Computed values

Within DFT-r2SCAN, AlTi2Zn [P4/mmm] (slab: large) is found to have an adsorption energy of Cl less that of OH by r2SCAN of -0.53 eV.
ordered NiGe0.5Si0.5 [P21/m] was studied in DFT-r2SCAN (remark: −0.58 eV on another face), where its adsorption energy of Cl less that of OH by r2SCAN equals -0.08 eV.